First-principles data

ScRh3B4 (space group P63/m) | r²SCAN | worst-axis ρ0λ: 81.0 ×10⁻¹⁶ Ω m²